Calculated properties

Q: What does r2SCAN meta-GGA give for tetragonal Ba₃HfTi₂O₉ (space group P4/mmm)?
A: The electron effective mass is 0.71 m_0.

Q: What does WC give for orthorhombic Na₅LiS₆ (space group Amm2)?
A: The electron effective mass is 0.37 m_0.

Q: What does RPBE give for tetragonal Li₂Be₂CSe (space group P4mm)?
A: The electron effective mass is 0.73 m_0.

Task: estimate the TPSS result for orthorhombic GeTeO₄ (space group Cmmm).
Answer: electron effective mass 0.84 m_0

Q: What does DFT-LDA give for monoclinic Bi₄Ti₃O₁₂ (space group C2/m) (+1.6% biaxial strain in the (001) plane)?
A: The electron effective mass is 0.60 m_0.

Q: What does DFT (PBEsol) give for orthorhombic BaPbZr₂O₆ (space group Pmm2) (+1% uniaxial strain along [001])?
A: The electron effective mass is 0.61 m_0.

Q: What does GLLB-SC give for rocksalt SrSe (space group Fm3̄m) (+2.4% uniaxial strain along [001], other dimensions held) (remark: doubtful)?
A: The electron effective mass is 0.42 m_0.

Q: What does r2SCAN meta-GGA give for tetragonal HfGeO₄ (space group I4̄m2)?
A: The electron effective mass is 0.52 m_0.

Q: What does DFT (PBEsol) give for rhombohedral Y₂InAl₂N₅ (space group R3m) (on the lattice of Sc2InAl2N5)?
A: The electron effective mass is 0.33 m_0.

Q: What does DFT (PBEsol) give for tetragonal Y₂ScGaN₄ (space group P4mm) (remark: doubtful: the gap is so narrow that the bands may be inverted)?
A: The electron effective mass is 0.19 m_0.

Task: estimate the DFT (PBEsol) result for PtSnS (space group P213) (+1.12% shear strain between [110] and [001]).
Answer: electron effective mass 1.44 m_0

Q: What does DFT (PBEsol) give for CdZnSSe (space group Pmm2)?
A: The electron effective mass is 0.10 m_0.

Q: What does DFT (PBE) give for rhombohedral Ag₂TaNbO₆ (space group R3) (+3.6% biaxial strain in the (0001) plane)?
A: The electron effective mass is 0.90 m_0.

Task: estimate the GLLB-SC result for SnGeSeTe (space group Pmn21) (+3% biaxial strain in the (010) plane).
Answer: electron effective mass 0.33 m_0

Task: estimate the DFT (PBE) result for tetragonal ordered GaP₀.₂₅As₀.₇₅ (space group I4̄2m) (-4.5% biaxial strain in the (001) plane).
Answer: electron effective mass 0.05 m_0
In experiments on GaP0.25As0.75 (alloy, F-43m), the electron mass is 0.15 m_e (5.7e+18 carriers per cm³, 300 K, n-type, reflectivity and Faraday rotation).

Q: What does DFT (PBEsol) give for monoclinic Mg₅ZnO₆ (space group C2/m)?
A: The electron effective mass is 0.33 m_0.